According to MACE-MPA-0 (machine-learned potential), Ag2Y3La [P4/mmm, #123] has a lowest optical phonon at the zone centre (negative if imaginary) of 47.17 cm⁻¹.
At the HSE level, TlAg2 [Cm, #8] (on the lattice of Ag2Al) shows a calculated band gap of 0.0 eV.
At the MS0 level, Be2LiKSb2 [P-3m1, #164] shows an energy of formation of -0.3 eV per atom.
At the BEEF-vdW level, In2PSb [C2/m, #12] shows a volume of 26 Å³ per atom.